Relaxed structures from a DFT study of Sn on Si's site at the Si core of the Frank partial of vacancy type in SiC (P63mc)

They can include metastable forms and reference structures, such as a clean host or a free molecule. Learned potentials proposed many of the starting structures, and made any amorphous part.

The defect in the perfect supercell (C384Si383Sn, charge -2), relaxed in r2SCAN:
768
Lattice="15.992 -20.1532 0 15.992 20.1532 0 0 0 12.3107" pbc="T T T"
C 17.767 -15.729 0.003
Si 15.989 -15.108 0.002
C 10.661 -13.227 0.001
C 15.992 -13.222 0
C 21.324 -13.224 0
Si 14.215 -12.593 0
Si 19.547 -12.593 0
C 10.664 -8.19 -0.001
C 15.993 -8.188 -0.001
C 21.322 -8.189 -0.001
Si 7.113 -7.563 -0.001
Si 12.44 -7.558 0
Si 17.769 -7.557 0
Si 23.098 -7.559 0
C 7.117 -5.669 0.002
C 12.44 -5.664 0.004
C 17.767 -5.663 0.004
C 23.095 -5.664 0.004
Si 5.343 -5.046 0.001
Si 10.664 -5.04 0.003
Si 15.991 -5.039 0.003
Si 21.319 -5.04 0.004
Si 26.648 -5.041 0.003
C 10.668 -3.152 0
C 15.993 -3.151 0.001
C 21.32 -3.151 0.001
C 26.647 -3.152 0
Si 14.218 -2.52 0
Si 19.545 -2.52 0
Si 24.872 -2.521 0
C 3.559 -0.625 0
C 5.335 1.891 0
C 10.664 1.887 -0.001
C 15.993 1.886 0
C 21.323 1.887 0
C 26.653 1.888 -0.001
Si 7.111 2.519 -0.001
Si 12.44 2.517 0
Si 17.769 2.517 0
Si 23.099 2.518 0
Si 28.429 2.52 0
C 7.107 4.414 0.004
C 12.437 4.411 0.004
C 17.767 4.411 0.004
C 23.097 4.412 0.004
C 28.428 4.415 0.004
Si 5.332 5.042 0.002
Si 10.66 5.036 0.003
Si 15.99 5.035 0.003
Si 21.321 5.036 0.003
Si 26.651 5.038 0.003
C 10.661 6.924 0.001
C 15.992 6.923 0.001
C 21.323 6.924 0.001
Si 8.885 7.556 0
Si 14.215 7.554 0
Si 19.546 7.554 0
Si 24.877 7.556 0
C 10.66 11.962 -0.001
Si 12.436 12.591 0
Si 17.77 12.59 -0.001
C 12.433 14.486 0.003
C 17.767 14.488 0.004
Si 15.1 -17.619 1.539
C 15.1 -15.729 1.543
Si 13.323 -15.111 1.542
Si 18.658 -15.109 1.542
C 13.325 -13.224 1.54
C 18.658 -13.222 1.54
Si 11.549 -12.595 1.539
Si 16.881 -12.592 1.539
C 11.552 -10.701 1.535
C 16.883 -10.699 1.535
C 22.213 -10.701 1.535
Si 7.999 -10.08 1.536
Si 13.329 -10.076 1.536
Si 18.659 -10.076 1.536
C 8 -8.192 1.538
C 13.328 -8.188 1.538
C 18.658 -8.188 1.538
C 23.987 -8.19 1.538
Si 9.776 -7.56 1.539
Si 15.104 -7.558 1.539
Si 20.434 -7.558 1.539
Si 25.763 -7.56 1.539
C 9.777 -5.666 1.543
C 15.103 -5.663 1.543
C 20.431 -5.664 1.543
C 25.76 -5.665 1.543
Si 8.002 -5.043 1.542
Si 13.327 -5.04 1.542
Si 18.655 -5.039 1.542
Si 23.984 -5.04 1.542
C 2.858 -3.22 1.54
C 8.009 -3.154 1.539
C 13.33 -3.151 1.54
C 18.657 -3.151 1.54
C 23.984 -3.152 1.54
C 29.317 -3.15 1.54
Si 6.237 -2.522 1.539
Si 11.555 -2.521 1.539
Si 16.881 -2.52 1.539
Si 22.209 -2.52 1.539
Si 27.537 -2.52 1.539
C 6.227 -0.626 1.535
C 11.554 -0.626 1.535
C 16.883 -0.626 1.535
C 22.212 -0.626 1.535
C 27.542 -0.625 1.535
C 0.891 -0.423 1.535
Si 2.689 0.049 1.536
Si 8.002 -0.001 1.536
Si 13.33 -0.002 1.536
Si 18.659 -0.002 1.536
Si 23.988 -0.001 1.536
Si 29.32 -0.002 1.536
C 2.683 1.924 1.538
C 7.999 1.887 1.538
C 13.328 1.886 1.538
C 18.658 1.887 1.538
C 23.988 1.887 1.538
C 29.319 1.889 1.538
Si 4.454 2.536 1.539
Si 9.775 2.518 1.539
Si 15.104 2.517 1.539
Si 20.434 2.517 1.539
Si 25.764 2.518 1.539
C 4.447 4.426 1.543
C 9.772 4.412 1.543
C 15.102 4.411 1.543
C 20.432 4.412 1.543
C 25.763 4.413 1.543
Si 7.995 5.037 1.542
Si 13.325 5.035 1.542
Si 18.656 5.035 1.542
Si 23.986 5.036 1.542
C 7.996 6.926 1.54
C 13.326 6.923 1.54
C 18.657 6.924 1.54
C 23.988 6.924 1.54
Si 6.22 7.558 1.539
Si 11.55 7.554 1.539
Si 16.881 7.554 1.539
Si 22.212 7.554 1.539
C 11.551 9.449 1.535
C 16.883 9.448 1.535
C 22.215 9.448 1.535
Si 7.997 10.075 1.536
Si 13.328 10.072 1.536
Si 18.66 10.072 1.536
C 13.325 11.961 1.538
C 18.661 11.961 1.538
Si 15.102 12.59 1.539
Si 20.448 12.578 1.539
C 15.1 14.487 1.542
C 20.461 14.46 1.542
Si 13.322 15.112 1.542
Si 18.693 15.078 1.542
Sn 16.883 17.637 1.539
Si 15.983 -20.105 3.091
C 15.984 -18.229 3.091
Si 17.77 -17.619 3.08
C 17.767 -15.729 3.083
Si 15.989 -15.108 3.083
C 10.661 -13.227 3.079
C 15.992 -13.222 3.079
C 21.324 -13.224 3.08
Si 14.215 -12.593 3.078
Si 19.547 -12.593 3.078
C 8.888 -10.703 3.074
C 14.217 -10.699 3.074
C 19.548 -10.7 3.074
Si 10.664 -10.078 3.075
Si 15.994 -10.076 3.075
Si 21.325 -10.077 3.075
C 10.664 -8.19 3.078
C 15.993 -8.188 3.077
C 21.322 -8.189 3.077
Si 7.113 -7.563 3.079
Si 12.44 -7.558 3.078
Si 17.769 -7.557 3.078
Si 23.098 -7.559 3.078
C 7.117 -5.669 3.084
C 12.44 -5.664 3.082
C 17.767 -5.663 3.082
C 23.095 -5.664 3.081
Si 5.343 -5.046 3.083
Si 10.664 -5.04 3.081
Si 15.991 -5.039 3.081
Si 21.32 -5.04 3.081
Si 26.648 -5.041 3.081
C 5.37 -3.156 3.093
C 10.668 -3.152 3.079
C 15.993 -3.151 3.078
C 21.32 -3.151 3.078
C 26.647 -3.152 3.079
Si 3.605 -2.527 3.091
Si 8.893 -2.521 3.079
Si 14.218 -2.52 3.078
Si 19.545 -2.52 3.078
Si 24.872 -2.521 3.077
C 3.559 -0.626 3.071
C 8.89 -0.626 3.074
C 14.219 -0.626 3.074
C 19.547 -0.626 3.074
C 24.876 -0.626 3.074
C 30.21 -0.626 3.077
Si 5.338 0.001 3.074
Si 10.666 -0.002 3.075
Si 15.995 -0.002 3.075
Si 21.323 -0.001 3.075
Si 26.653 -0.001 3.075
C 5.335 1.89 3.077
C 10.664 1.887 3.077
C 15.993 1.886 3.077
C 21.323 1.887 3.077
C 26.653 1.888 3.077
Si 7.111 2.519 3.079
Si 12.44 2.517 3.078
Si 17.769 2.517 3.078
Si 23.099 2.518 3.078
Si 28.429 2.52 3.078
C 7.107 4.414 3.082
C 12.437 4.411 3.082
C 17.767 4.411 3.082
C 23.097 4.412 3.082
C 28.428 4.415 3.082
Si 5.332 5.042 3.082
Si 10.66 5.036 3.081
Si 15.99 5.035 3.081
Si 21.321 5.036 3.081
Si 26.651 5.038 3.081
C 10.661 6.924 3.078
C 15.992 6.923 3.078
C 21.323 6.924 3.079
Si 8.885 7.556 3.078
Si 14.215 7.554 3.078
Si 19.546 7.554 3.078
Si 24.877 7.556 3.078
C 14.217 9.448 3.074
C 19.549 9.448 3.074
C 8.886 9.45 3.074
Si 10.662 10.073 3.075
Si 15.994 10.072 3.075
Si 21.327 10.07 3.076
C 10.66 11.962 3.077
C 15.991 11.96 3.079
C 21.329 11.955 3.081
Si 12.436 12.591 3.079
Si 17.77 12.59 3.079
C 12.433 14.486 3.082
C 17.767 14.488 3.081
Si 15.971 15.078 3.111
Si 14.178 17.626 3.111
C 15.895 16.933 3.24
Si 15.097 -17.616 4.625
C 15.098 -15.727 4.625
Si 13.322 -15.11 4.621
Si 18.657 -15.111 4.621
C 13.325 -13.223 4.618
C 18.658 -13.223 4.618
Si 11.549 -12.595 4.617
Si 16.881 -12.593 4.617
C 11.552 -10.701 4.613
C 16.883 -10.699 4.613
C 22.213 -10.701 4.613
Si 7.999 -10.08 4.614
Si 13.329 -10.076 4.614
Si 18.659 -10.076 4.614
C 8 -8.192 4.617
C 13.328 -8.188 4.616
C 18.657 -8.188 4.616
C 23.987 -8.19 4.616
Si 9.776 -7.56 4.617
Si 15.104 -7.558 4.617
Si 20.433 -7.558 4.617
Si 25.763 -7.56 4.617
C 9.777 -5.665 4.622
C 15.103 -5.663 4.62
C 20.431 -5.664 4.62
C 25.759 -5.666 4.62
Si 8.002 -5.041 4.622
Si 13.328 -5.04 4.62
Si 18.655 -5.039 4.62
Si 23.983 -5.04 4.62
C 8.012 -3.152 4.623
C 13.33 -3.151 4.617
C 18.657 -3.151 4.617
C 23.983 -3.152 4.617
C 29.284 -3.156 4.638
C 2.665 -3.15 4.614
Si 6.24 -2.521 4.625
Si 11.555 -2.52 4.617
Si 16.881 -2.52 4.616
Si 22.208 -2.52 4.616
Si 27.522 -2.522 4.626
C 0.887 -0.625 4.611
C 6.226 -0.625 4.614
C 11.555 -0.626 4.613
C 16.883 -0.626 4.613
C 22.211 -0.626 4.613
C 27.539 -0.626 4.614
Si 2.667 -0.002 4.612
Si 8.002 -0.001 4.614
Si 13.33 -0.002 4.614
Si 18.659 -0.002 4.613
Si 23.988 -0.001 4.613
Si 29.317 0.001 4.616
C 2.665 1.889 4.615
C 7.999 1.887 4.617
C 13.328 1.886 4.616
C 18.658 1.886 4.616
C 23.987 1.887 4.616
C 29.317 1.891 4.618
Si 4.443 2.52 4.616
Si 9.775 2.518 4.617
Si 15.104 2.517 4.617
Si 20.434 2.517 4.617
Si 25.763 2.518 4.617
C 4.441 4.415 4.62
C 9.772 4.412 4.621
C 15.102 4.411 4.62
C 20.432 4.412 4.62
C 25.762 4.413 4.62
Si 7.995 5.037 4.62
Si 13.325 5.035 4.62
Si 18.656 5.035 4.62
Si 23.986 5.036 4.62
C 7.996 6.925 4.617
C 13.326 6.923 4.617
C 18.657 6.923 4.617
C 23.988 6.924 4.617
Si 6.22 7.558 4.617
Si 11.549 7.553 4.617
Si 16.881 7.553 4.616
Si 22.212 7.554 4.617
C 11.55 9.447 4.613
C 16.883 9.447 4.613
C 22.215 9.447 4.614
Si 7.997 10.075 4.614
Si 13.326 10.068 4.614
Si 18.66 10.072 4.614
C 13.321 11.954 4.617
C 18.659 11.961 4.616
Si 15.097 12.577 4.626
Si 20.436 12.592 4.617
C 15.086 14.459 4.64
C 20.435 14.488 4.62
Si 13.314 15.106 4.627
Si 18.657 15.112 4.62
Si 16.867 17.626 4.659
C 15.99 -18.262 6.156
Si 17.768 -17.633 6.156
C 17.766 -15.738 6.159
Si 15.99 -15.11 6.161
C 10.661 -13.227 6.156
C 15.993 -13.223 6.157
C 21.323 -13.227 6.156
Si 14.215 -12.594 6.156
Si 19.547 -12.594 6.156
C 8.888 -10.703 6.152
C 14.218 -10.7 6.152
C 19.548 -10.7 6.152
Si 10.664 -10.078 6.153
Si 15.994 -10.076 6.152
Si 21.324 -10.077 6.152
C 10.664 -8.19 6.155
C 15.993 -8.188 6.155
C 21.322 -8.189 6.155
Si 7.109 -7.56 6.156
Si 12.44 -7.558 6.156
Si 17.769 -7.557 6.156
Si 23.098 -7.559 6.155
C 7.109 -5.665 6.159
C 12.44 -5.664 6.16
C 17.767 -5.663 6.159
C 23.094 -5.665 6.159
Si 5.332 -5.041 6.159
Si 10.664 -5.04 6.16
Si 15.992 -5.039 6.159
Si 21.319 -5.04 6.158
Si 26.643 -5.042 6.161
C 5.336 -3.151 6.156
C 10.669 -3.152 6.158
C 15.994 -3.151 6.156
C 21.319 -3.151 6.155
C 26.636 -3.153 6.161
Si 3.557 -2.52 6.155
Si 8.894 -2.52 6.158
Si 14.218 -2.52 6.155
Si 19.544 -2.52 6.155
Si 24.866 -2.521 6.158
C 3.557 -0.625 6.152
C 8.89 -0.626 6.152
C 14.219 -0.626 6.152
C 19.547 -0.626 6.152
C 24.874 -0.626 6.152
C 30.206 -0.627 6.153
Si -0.001 0.001 6.154
Si 5.335 -0.001 6.152
Si 10.666 -0.001 6.153
Si 15.995 -0.002 6.152
Si 21.323 -0.001 6.152
Si 26.651 -0.001 6.153
C 5.332 1.888 6.155
C 10.664 1.887 6.155
C 15.993 1.886 6.155
C 21.322 1.887 6.155
C 26.651 1.888 6.156
Si 7.109 2.518 6.156
Si 12.44 2.517 6.156
Si 17.769 2.517 6.155
Si 23.098 2.518 6.155
Si 28.427 2.52 6.156
C 7.106 4.413 6.159
C 12.437 4.411 6.159
C 17.767 4.411 6.159
C 23.097 4.412 6.159
C 28.426 4.415 6.16
Si 5.329 5.038 6.159
Si 10.66 5.035 6.159
Si 15.991 5.035 6.159
Si 21.321 5.036 6.159
Si 26.65 5.038 6.159
C 10.661 6.923 6.156
C 15.992 6.922 6.156
C 21.323 6.924 6.156
Si 8.884 7.555 6.156
Si 14.215 7.553 6.155
Si 19.546 7.554 6.155
Si 24.877 7.556 6.156
C 8.885 9.449 6.152
C 14.217 9.446 6.152
C 19.549 9.449 6.152
Si 10.661 10.072 6.152
Si 15.995 10.068 6.154
Si 21.326 10.073 6.152
C 10.657 11.96 6.155
C 15.993 11.953 6.158
C 21.325 11.962 6.155
Si 12.433 12.588 6.157
Si 17.768 12.591 6.156
C 12.426 14.482 6.163
C 17.765 14.487 6.159
Si 15.984 15.105 6.165
C 15.984 16.997 6.181
Si 14.205 17.63 6.162
Si 15.102 -17.632 7.694
C 15.1 -15.737 7.698
Si 13.324 -15.114 7.698
Si 18.656 -15.114 7.698
C 13.326 -13.226 7.695
C 18.658 -13.226 7.695
Si 11.55 -12.596 7.694
Si 16.882 -12.592 7.694
C 11.553 -10.702 7.691
C 16.883 -10.699 7.691
C 22.212 -10.702 7.691
Si 7.999 -10.079 7.691
Si 13.329 -10.077 7.691
Si 18.66 -10.076 7.691
C 7.998 -8.19 7.694
C 13.329 -8.189 7.694
C 18.658 -8.188 7.694
C 23.985 -8.191 7.694
Si 9.775 -7.559 7.694
Si 15.105 -7.558 7.694
Si 20.433 -7.558 7.694
Si 25.761 -7.561 7.694
C 9.774 -5.664 7.698
C 15.104 -5.663 7.698
C 20.431 -5.664 7.698
C 25.755 -5.667 7.698
Si 7.998 -5.04 7.697
Si 13.328 -5.04 7.697
Si 18.655 -5.039 7.697
Si 23.98 -5.041 7.697
C 2.666 -3.151 7.695
C 8.001 -3.151 7.695
C 13.332 -3.151 7.695
C 18.657 -3.151 7.695
C 23.977 -3.152 7.695
C 29.306 -3.156 7.695
Si 6.223 -2.52 7.694
Si 11.557 -2.52 7.694
Si 16.881 -2.52 7.694
Si 22.205 -2.52 7.694
Si 27.531 -2.522 7.694
C 0.89 -0.625 7.691
C 6.224 -0.626 7.691
C 11.555 -0.626 7.691
C 16.883 -0.626 7.691
C 22.21 -0.626 7.691
C 27.54 -0.626 7.691
Si 2.667 -0.001 7.691
Si 8.001 -0.001 7.691
Si 13.331 -0.002 7.691
Si 18.659 -0.002 7.691
Si 23.986 -0.001 7.691
Si 29.317 -0.001 7.691
C 2.665 1.888 7.694
C 7.997 1.887 7.694
C 13.329 1.886 7.694
C 18.658 1.886 7.694
C 23.986 1.887 7.694
C 29.317 1.889 7.694
Si 4.442 2.519 7.694
Si 9.774 2.517 7.694
Si 15.104 2.517 7.694
Si 20.434 2.517 7.694
Si 25.762 2.519 7.695
C 4.44 4.413 7.698
C 9.771 4.412 7.698
C 15.102 4.411 7.698
C 20.432 4.411 7.698
C 25.761 4.413 7.698
Si 7.995 5.036 7.698
Si 13.325 5.035 7.698
Si 18.656 5.035 7.698
Si 23.985 5.037 7.698
C 7.996 6.925 7.695
C 13.326 6.922 7.695
C 18.658 6.923 7.695
C 23.988 6.925 7.695
Si 6.219 7.557 7.694
Si 11.55 7.554 7.694
Si 16.882 7.552 7.694
Si 22.211 7.555 7.694
C 11.551 9.448 7.691
C 16.885 9.444 7.691
C 22.214 9.45 7.691
Si 7.996 10.074 7.691
Si 13.327 10.07 7.691
Si 18.66 10.072 7.691
C 13.324 11.957 7.694
C 18.658 11.961 7.694
Si 15.101 12.586 7.694
Si 20.435 12.593 7.694
C 15.095 14.48 7.698
C 20.433 14.488 7.698
Si 13.318 15.107 7.697
Si 18.655 15.112 7.697
Si 16.877 17.631 7.694
C 15.99 -18.262 9.232
Si 17.768 -17.633 9.233
C 17.766 -15.738 9.237
Si 15.99 -15.109 9.234
C 10.661 -13.227 9.234
C 15.993 -13.222 9.233
C 21.323 -13.227 9.234
Si 14.215 -12.594 9.233
Si 19.547 -12.594 9.232
C 8.888 -10.703 9.229
C 14.218 -10.7 9.229
C 19.548 -10.7 9.229
Si 10.664 -10.078 9.229
Si 15.994 -10.076 9.23
Si 21.324 -10.077 9.23
C 10.664 -8.19 9.232
C 15.993 -8.188 9.232
C 21.322 -8.189 9.233
Si 7.109 -7.56 9.233
Si 12.44 -7.558 9.233
Si 17.769 -7.557 9.233
Si 23.098 -7.559 9.233
C 7.109 -5.665 9.237
C 12.44 -5.664 9.236
C 17.767 -5.663 9.237
C 23.094 -5.665 9.238
Si 5.332 -5.04 9.236
Si 10.664 -5.04 9.235
Si 15.992 -5.039 9.236
Si 21.319 -5.04 9.237
Si 26.643 -5.042 9.234
C 5.336 -3.151 9.233
C 10.669 -3.152 9.232
C 15.994 -3.151 9.234
C 21.319 -3.151 9.234
C 26.636 -3.153 9.229
Si 3.557 -2.52 9.233
Si 8.894 -2.52 9.23
Si 14.218 -2.52 9.233
Si 19.544 -2.52 9.233
Si 24.866 -2.521 9.231
C 3.557 -0.625 9.23
C 8.891 -0.626 9.229
C 14.219 -0.626 9.229
C 19.547 -0.626 9.23
C 24.874 -0.626 9.229
C 30.206 -0.627 9.228
Si -0.001 0.002 9.229
Si 5.335 -0.001 9.23
Si 10.666 -0.001 9.229
Si 15.995 -0.002 9.23
Si 21.323 -0.001 9.23
Si 26.651 -0.001 9.229
C 5.332 1.888 9.233
C 10.664 1.887 9.232
C 15.993 1.886 9.233
C 21.322 1.887 9.233
C 26.651 1.888 9.232
Si 7.109 2.518 9.233
Si 12.44 2.517 9.233
Si 17.769 2.517 9.233
Si 23.098 2.518 9.233
Si 28.427 2.52 9.232
C 7.106 4.413 9.237
C 12.437 4.411 9.237
C 17.767 4.411 9.237
C 23.097 4.412 9.237
C 28.426 4.415 9.236
Si 5.329 5.038 9.236
Si 10.66 5.035 9.236
Si 15.991 5.035 9.236
Si 21.321 5.036 9.236
Si 26.65 5.038 9.236
C 10.661 6.923 9.233
C 15.992 6.922 9.234
C 21.323 6.924 9.233
Si 8.884 7.555 9.233
Si 14.215 7.553 9.233
Si 19.546 7.554 9.233
Si 24.877 7.556 9.233
C 8.885 9.449 9.229
C 14.217 9.446 9.229
C 19.549 9.449 9.229
Si 10.661 10.072 9.23
Si 15.995 10.068 9.228
Si 21.326 10.073 9.23
C 10.657 11.96 9.232
C 15.993 11.953 9.229
C 21.325 11.962 9.232
Si 12.433 12.588 9.232
Si 17.768 12.591 9.233
C 12.426 14.482 9.233
C 17.765 14.487 9.237
Si 15.984 15.105 9.23
C 15.984 16.996 9.209
Si 14.205 17.63 9.226
Si 16.867 17.626 10.73
Si 15.097 -17.616 10.764
C 15.098 -15.727 10.771
Si 13.322 -15.11 10.774
Si 18.656 -15.111 10.774
C 13.325 -13.223 10.772
C 18.658 -13.223 10.772
Si 11.549 -12.595 10.772
Si 16.881 -12.593 10.771
C 11.552 -10.701 10.768
C 16.883 -10.699 10.768
C 22.213 -10.701 10.768
Si 7.999 -10.08 10.768
Si 13.329 -10.076 10.768
Si 18.659 -10.076 10.769
C 8 -8.192 10.77
C 13.328 -8.188 10.771
C 18.657 -8.188 10.771
C 23.987 -8.19 10.771
Si 9.776 -7.559 10.771
Si 15.104 -7.557 10.772
Si 20.433 -7.558 10.772
Si 25.763 -7.56 10.772
C 9.777 -5.665 10.774
C 15.103 -5.663 10.776
C 20.431 -5.664 10.776
C 25.759 -5.666 10.776
Si 8.002 -5.041 10.773
Si 13.328 -5.04 10.775
Si 18.655 -5.039 10.775
Si 23.983 -5.04 10.775
C 8.012 -3.152 10.767
C 13.33 -3.151 10.772
C 18.656 -3.151 10.773
C 23.983 -3.152 10.773
C 29.284 -3.157 10.752
C 2.665 -3.15 10.775
Si 6.24 -2.521 10.764
Si 11.555 -2.52 10.771
Si 16.881 -2.52 10.772
Si 22.208 -2.52 10.772
Si 27.522 -2.522 10.762
C 0.887 -0.625 10.77
C 6.226 -0.625 10.767
C 11.555 -0.626 10.768
C 16.883 -0.626 10.768
C 22.211 -0.626 10.768
C 27.539 -0.626 10.767
Si 2.667 -0.002 10.77
Si 8.002 -0.001 10.768
Si 13.33 -0.002 10.769
Si 18.659 -0.002 10.769
Si 23.988 -0.001 10.769
Si 29.317 0.001 10.766
C 2.665 1.889 10.773
C 7.999 1.887 10.771
C 13.328 1.886 10.771
C 18.658 1.886 10.771
C 23.987 1.887 10.771
C 29.317 1.891 10.769
Si 4.443 2.52 10.773
Si 9.775 2.518 10.772
Si 15.104 2.517 10.772
Si 20.434 2.517 10.772
Si 25.763 2.518 10.772
C 4.44 4.415 10.776
C 9.772 4.412 10.776
C 15.102 4.411 10.776
C 20.432 4.412 10.776
C 25.762 4.413 10.776
Si 7.995 5.037 10.775
Si 13.325 5.035 10.775
Si 18.656 5.035 10.775
Si 23.986 5.036 10.775
C 7.996 6.925 10.772
C 13.326 6.923 10.773
C 18.657 6.923 10.773
C 23.988 6.924 10.772
Si 6.22 7.558 10.771
Si 11.549 7.553 10.772
Si 16.881 7.553 10.772
Si 22.212 7.554 10.771
C 11.55 9.447 10.768
C 16.883 9.447 10.768
C 22.215 9.447 10.767
Si 7.997 10.075 10.769
Si 13.326 10.068 10.768
Si 18.66 10.072 10.769
C 13.32 11.954 10.77
C 18.659 11.961 10.771
Si 15.097 12.577 10.763
Si 20.436 12.592 10.772
C 15.086 14.459 10.756
C 20.435 14.487 10.776
Si 13.314 15.105 10.768
Si 18.657 15.112 10.775
C 15.895 16.933 12.15
Si 15.983 -20.104 12.291
C 15.984 -18.229 12.296
Si 17.77 -17.619 12.308
C 8.888 -10.703 12.307
C 14.217 -10.699 12.307
C 19.548 -10.7 12.307
Si 10.664 -10.078 12.307
Si 15.994 -10.076 12.308
Si 21.325 -10.077 12.307
C 5.37 -3.156 12.297
Si 3.605 -2.527 12.298
Si 8.893 -2.521 12.309
C 8.89 -0.626 12.306
C 14.219 -0.626 12.307
C 19.547 -0.626 12.307
C 24.876 -0.626 12.307
C 30.21 -0.626 12.305
Si 5.338 0.001 12.308
Si 10.666 -0.002 12.307
Si 15.995 -0.002 12.308
Si 21.323 -0.001 12.308
Si 26.653 -0.001 12.307
C 14.217 9.448 12.307
C 19.549 9.448 12.307
C 8.886 9.45 12.307
Si 10.662 10.073 12.307
Si 15.994 10.072 12.307
Si 21.327 10.07 12.306
C 15.991 11.96 12.308
C 21.329 11.955 12.306
Si 15.971 15.078 12.284
Si 14.178 17.626 12.277
